- Ni3SnN [#221], (111) biaxial strain, ε = -1.5%: PBEsol+DMFT largest persistent d-electron local moment in the paramagnet 0.066 μ_B, largest unscreened (instantaneous) d-shell local moment 1.015 μ_B, quasiparticle mass enhancement factor m*/mb 1.298